Simulation summary

r2SCAN+D3(BJ) gives WReSe₂Te₂ (space group P3m1) an E_form of -0.1 eV/atom.
MS2 predicts that GeSb₂Se₂Te₂ (space group R3m) (remark: doubtful: it includes the strain energy of another functional's geometry) has an E_form of -0.1 eV/atom.
DFT (r2SCAN) predicts that Mg₂Pb₂SeTe₃ (space group Fmm2) has an E_form of -0.7 eV/atom.
DFT (PBEsol) predicts that Sc₂In₂BN₅ (space group Cm) has an E_form of -0.7 eV/atom.
PET-OMat-S (machine-learned potential) gives In₃Al₂As₃Bi₂ (space group R3m) an E_form of -0.1 eV/atom.
PET-OMat-S (machine-learned potential) gives MnFe₆Co (space group P4/mmm) an E_form of 0.0 eV/atom.
DFT (PBEsol) predicts that Si₂CGe (space group P3m1) has an E_form of 0.3 eV/atom.
DFT (PBEsol) predicts that HfGeSi₂O₈ (space group P222₁) has an E_form of -2.6 eV/atom.
DFT (r2SCAN) predicts that Sc₆Lu₂CN (space group Fm3̄m) has an E_form of -0.4 eV/atom.
DFT (PBEsol) predicts that MnZnTe2 (space group Cm) has an E_form of -0.2 eV/atom.
rev-vdW-DF2 gives WMo₃Te₈ (space group Pmm2) an E_form of -0.2 eV/atom.
rev-vdW-DF2 predicts that SnGeTe₄ (space group P3̄m1) has an E_form of -0.1 eV/atom.